First-principles data

crystal; case; functional; remark; result
surface reaction CH₃NC(CH₃)NCH₂(ads) + O(ads) → CH₃NC(CH₃)NCH(ads) + OH(ads) on Rh(111); -; harmonic transition-state theory on RPBE//rev-vdW-DF2; -; "base-10 logarithm of the per-site forward rate constant in s⁻¹ at 200 °C and unit coverages -0.3; base-10 logarithm of the per-site forward rate constant in s⁻¹ at 300 °C and unit coverages 2.1; base-10 logarithm of the per-site forward rate constant in s⁻¹ at 400 °C and unit coverages 3.7; log10 of the reverse rate constant in s⁻¹ at 300 °C, per site at unit coverages 4.3"
the reaction cyclo[CCCH2CH2CH(O)CHCH2CH2]* → cyclo[CCCH2CH2CCH(O)CH2CH2]* + H* on Ir(211); -; harmonic transition-state theory on r²SCAN+rVV10//rev-vdW-DF2; the same calculation in rev-vdW-DF2 missed its lab check on barriers; "log10 of the rate constant of the forward reaction in s⁻¹ at 200 °C 6.0; log10 of the rate constant of the forward reaction in s⁻¹ at 300 °C 7.3; log10 of the rate constant of the forward reaction in s⁻¹ at 400 °C 8.1; log10 of the reverse rate constant in s⁻¹ at 300 °C, per site at unit coverages 4.2"
reaction Ru(cymene)(chd)* → Ru(chd)* + cymene* on Ru(0001); chd: 1,3-cyclohexadiene, cymene: p-cymene; harmonic transition-state theory on r²SCAN+rVV10//rev-vdW-DF2; "the same calculation in rev-vdW-DF2 missed its lab check on barriers; the path may rise further; only an estimate, as no saddle converged"; "log10 of the rate constant of the forward reaction in s⁻¹ at 200 °C 2.2; log10 of the rate constant of the forward reaction in s⁻¹ at 300 °C 4.1; log10 of the rate constant of the forward reaction in s⁻¹ at 400 °C 5.4; log10 of the reverse rate constant in s⁻¹ at 300 °C, per site at unit coverages -20.7; log10 of the fraction of gas-phase collisions with the surface that lead to reaction at 300 °C 0.0"
surface reaction MoBr₄_ads → MoBr₃_ads + Br_ads on Mo(110) with 5.3 × 10¹⁴ cm⁻² of preadsorbed I; slab area 1.12 × 10⁻¹⁴ cm² per cell; harmonic transition-state theory on optB88-vdW//rev-vdW-DF2; "the same calculation in rev-vdW-DF2 missed its lab check on clean surfaces' barriers; the layer rearranges into a higher form than its reference, and a lower one may exist; the barrier may be too high, as the path starts above the reactants' lowest state; the barrier may be too low, as DFT didn't follow the whole path"; "log10 of the rate constant of the forward reaction in s⁻¹ at 200 °C -0.2; log10 of the rate constant of the forward reaction in s⁻¹ at 300 °C 2.0; log10 of the rate constant of the forward reaction in s⁻¹ at 400 °C 3.6; log10 of the reverse rate constant in s⁻¹ at 300 °C, per site at unit coverages -4.8"